DFT results

Q: What does optB88-vdW//rev-vdW-DF2 give for the reaction CHCC* → CH* + C2* on Si/Ti-terminated Ti5Si3(0001) (remark: not checked against measurements; the program warned about an electronic state; an adsorbed atom has sunk below the surface)?
A: The reaction energy relative to isolated adsorbed species, without coadsorbate interactions is -1.55 eV.

Task: estimate the LAK on r2SCAN geometries result for a Ga atom (bonded to 5 O; to 4 O without the defect; 2.88 Å from the defect) at interstitial H (charge -1; as a hydroxyl; nearest metals Zn at 2.4 Å, Zn at 2.5 Å, Ga at 2.9 Å, Ga at 3.2 Å and In at 3.3 Å) in amorphous In-Ga-Zn-O (In:Ga:Zn = 3:1:2) (remark: such values missed their lab check; a learned potential made the glass; it may ionize in a larger cell; metals trap two of the electrons, and in HSE06 such forms are almost never as stable as charge +1; includes a lasting rearrangement of the glass).
Answer: gallium-71 quadrupolar coupling C_Q 5.1 MHz

Q: What does PBEsol on HSE06 geometries give for the vacancy–Ta complex (V(O)–Ta(Hf)) in ordered Hf₀.₅Zr₀.₅O₂ [#7] (polar orthorhombic phase, Hf and Zr in alternate (001) planes, charge 0, spin 1/2, on the O site with 2 Hf and 2 Zr at a mean 2.19 Å, about C1 symmetry, nucleus: Zr with 6 O at 2.07 to 2.21 Å, 3.32 Å from the atom with the most spin)?
A: The site spin magnetisation (Voronoi-cell integration) is 0.070 electrons.

Q: What does r2SCAN+rVV10 give for a top Ga atom (originally bonded to 5 F) carrying 2 NMe3 on GaF₃(011̄2) slab at its fivefold-coordinated site (2.01 nm² cell) (remark: a state may be metastable)?
A: The Bader charge q of the gallium atom is 2.03 e, the total Bader charge of the ligands is 0.46 e, the outward shift of the Ga atom is 2.85 Å, the shortest gallium–surface bond length is 1.98 Å and the remaining surface coordination of the Ga atom, ligands excluded is 3.